With DFT (r2SCAN), we obtain for YRh2P2 in I4/mmm, no. 139 an incompressibility of 179 GPa.
Calculations on CoAlSi in F-43m, no. 216 with DFT (r2SCAN) yield an incompressibility of 160 GPa.
With DFT (r2SCAN), we obtain for Hf3CoSi3 in C2/m, no. 12 an incompressibility of 169 GPa.
With r2SCAN+rVV10, we obtain for LiCaYMg3N4 in Pc, no. 7 an incompressibility of 120 GPa.